Computed values

Q: What does DFT (LDA) give for orthorhombic NiIr5 (space group Cmmm, no. 65) (biaxially strained by +1% in the (001) plane)?
A: The calculated Eg is 0.00 eV.

Task: estimate the B3LYP result for monoclinic K2AcBiS4 (space group P2/m, no. 10).
Answer: calculated Eg 3.10 eV

Task: estimate the r2SCAN+SOC result for ScPtNS (space group P4/mmm).
Answer: calculated Eg 0.00 eV

Q: What does DFT (LDA) give for monoclinic WMo2CrC4 (space group Cm, no. 8)?
A: The calculated Eg is 0.00 eV.